Calculated properties

formula & symmetry & case & functional & remark & A$_{iso}$(⁷⁵As) [MHz] & b(⁷⁵As) (anisotropic hf term, A∥ = a + 2b) [MHz] \\
\hline
zinc-blende GaAs & F$\bar{4}$3m & H-N pair (H$_{\mathrm{i}}$–N$_{\mathrm{As}}$), charge 0, spin 1/2, about C3v symmetry, nucleus: As with 4 Ga at 2.45 to 2.48 Å, 8.4 Å from the atom with the most spin, mean of 6 alike & hybrid DFT (HSE06) & the isotropic part lacks core polarization; in a test radical the isotropic part was over 25% off the all-electron value & 3.59 & 0.31 \\